Calculated properties

SnSSe in P3m1, P substituting for Se (site 2 of 3), 1 in 12
functional: PET-OMat-S+D3(BJ) (machine-learned potential)
substitution energy E_sub: 1.62 eV